{"compound": "In3AlAs4", "space_group": "Cm", "system": "(010) surface, 6.3 Å film", "method": "revTPSS", "ionization potential [eV]": 5.0}
{"compound": "zinc-blende ZnSe", "space_group": "F-43m", "system": "(110) surface, 12.0 Å film", "method": "HSE06 hybrid DFT", "ionization potential [eV]": 6.3, "experimental value": "ionisation energy 6.82 eV ((110) face, photothreshold)"}
{"compound": "InScO3 (indium scandium oxide)", "space_group": "P6_3/mmc, hexagonal", "system": "(10-10) surface, t_film = 6.0 Å", "method": "DFT (PBE)", "ionization potential [eV]": 6.0}
{"compound": "zinc blende CdO (110)", "system": "t_film = 9.1 Å", "method": "optB88-vdW", "ionization potential [eV]": 5.9}
{"compound": "bulk Janus 3R-MoSSe", "system": "2D slab, 3 layers thick", "method": "HSE06 hybrid DFT", "remark": "doubtful", "ionization potential [eV]": 4.3}
{"compound": "β-Ga2O3 (100)", "system": "t_film = 12.1 Å", "method": "DFT (PBE)", "ionization potential [eV]": 7.0}
{"compound": "α-PbO2-type SnO2 (100)", "space_group": "Pbcn, orthorhombic", "system": "t_film = 7.2 Å", "method": "DFT (PBE)", "ionization potential [eV]": 7.9, "experimental value": "SnO2 (P42/mnm): ionisation energy 8.6 eV"}
{"compound": "3C-SiC", "space_group": "F-43m", "system": "(110) surface, 10.9 Å film, hydrogen-capped", "method": "DFT (PBE)", "ionization potential [eV]": 5.1}